Calculated properties

At the PBE level, Ir3LuCe2Sb3 [#119] shows a density of 10.74 g/cm³, an energy above competing phases of 44 meV/atom, a cohesive energy of 5.58 eV/atom and a states at Fermi level of 0.94 per eV per atom.
According to r2SCAN+rVV10, HgTl4Te3 [#140] has a density of 9.54 g/cm³, an energy above competing phases of 29 meV/atom, a cohesive energy of 2.48 eV/atom and a states at Fermi level of 0.25 per eV per atom.
At the r²SCAN level, Bi4Cd2Ba2Na [#12] (without spin polarization) shows a density of 7.21 g/cm³, a cohesive energy of 2.48 eV/atom and a states at Fermi level of 0.389 per eV per atom.
According to r²SCAN, IrF4 [#43] has a density of 6.95 g/cm³, an energy above competing phases of 0 meV/atom and a cohesive energy of 3.71 eV/atom.
At the r²SCAN level, PbPtLi3 [#174] shows a density of 7.55 g/cm³, an energy above competing phases of 219 meV/atom, a cohesive energy of 2.92 eV/atom and a states at Fermi level of 0.32 per eV per atom.
At the r²SCAN level, RbNaCd2Bi2 [Amm2] shows a density of 6.03 g/cm³, an energy above competing phases of 35 meV/atom, a cohesive energy of 1.77 eV/atom and a states at Fermi level of 0.016 per eV per atom.
Experimentally, RhAs2 (CoSb2 type, P21/c) has a density of 8.09 g/cm³ (pycnometry). At the PBE level, RhAs2 [Pa-3] shows a density of 7.80 g/cm³, an energy above competing phases of 141 meV/atom, a cohesive energy of 4.25 eV/atom and a states at Fermi level of 0.88 per eV per atom.
At the PBE level, Ga4Nb [#63] shows a density of 7.37 g/cm³, an energy above competing phases of 115 meV/atom, a cohesive energy of 3.62 eV/atom and a states at Fermi level of 0.53 per eV per atom.
At the PBE level, Co2Fe2La [#139] shows a density of 7.60 g/cm³, an energy above competing phases of 99 meV/atom, a cohesive energy of 4.80 eV/atom and a states at Fermi level of 0.71 per eV per atom.
At the PBE level, ZnNiLa [#62] shows a density of 7.29 g/cm³, an energy above competing phases of 4 meV/atom, a cohesive energy of 3.75 eV/atom and a states at Fermi level of 0.75 per eV per atom.
According to LDA, RhPb3 [I-42m] has a density of 13.00 g/cm³ and a states at Fermi level of 0.65 per eV per atom.
At the r²SCAN level, Fe2Mn4Rb3Sb6 [#12] shows a density of 4.99 g/cm³, a cohesive energy of 2.98 eV/atom and a states at Fermi level of 0.615 per eV per atom.
According to r²SCAN, orthorhombic YLaO3 has a density of 6.00 g/cm³, an energy above competing phases of 16 meV/atom and a cohesive energy of 7.08 eV/atom.
At the r²SCAN level, Au2SrO2 [#141] shows a density of 9.73 g/cm³, an energy above competing phases of 158 meV/atom and a cohesive energy of 4.10 eV/atom.
According to r²SCAN, Fe9Co16Si7 [Fm-3m] has a density of 7.72 g/cm³, an energy above competing phases of 6 meV/atom, a cohesive energy of 5.08 eV/atom and a states at Fermi level of 0.18 per eV per atom.
According to r2SCAN+U, Fe4SrBaO8 [#162] has a density of 4.59 g/cm³ and an energy above competing phases of -20 meV/atom.
At the r²SCAN level, ThYbB4C4 [#83] shows a density of 7.65 g/cm³, an energy above competing phases of 16 meV/atom, a cohesive energy of 6.79 eV/atom and a states at Fermi level of 0.27 per eV per atom.
Measurements on MnNaO2 (Pmmn) find a density of 4.2 g/cm³ (β). According to r2SCAN+U, MnNaO2 [#59] has a density of 4.23 g/cm³ and an energy above competing phases of -73 meV/atom.
According to r²SCAN, Ra2AcBiO6 [Fm-3m] has a density of 8.87 g/cm³, an energy above competing phases of 15 meV/atom and a cohesive energy of 5.07 eV/atom.
According to r²SCAN, MoTaBa2O6 [#123] has a density of 7.86 g/cm³, an energy above competing phases of 24 meV/atom, a cohesive energy of 6.43 eV/atom and a states at Fermi level of 0.11 per eV per atom.
In experiments on ZnCu2SiSe4 (Pmn21), the density is 5.22 g/cm³ (orthorhombic, experimental density). According to r²SCAN, orthorhombic ZnCu2SiSe4 has a density of 5.27 g/cm³, an energy above competing phases of 3 meV/atom and a cohesive energy of 3.49 eV/atom.
Measurements on ZnAl2S4 (wurtzite, P63mc) find a density of 2.65 g/cm³ (experimental density). According to r2SCAN+rVV10, ZnAl2S4 [Pc] has a density of 2.84 g/cm³, an energy above competing phases of 26 meV/atom and a cohesive energy of 4.26 eV/atom.
According to PBE, V2Li4O7 [#12] has a density of 2.22 g/cm³, an energy above competing phases of -3 meV/atom and a cohesive energy of 5.40 eV/atom.
According to r²SCAN, CoHfP [#62] has a density of 11.10 g/cm³, a cohesive energy of 5.92 eV/atom and a states at Fermi level of 0.10 per eV per atom.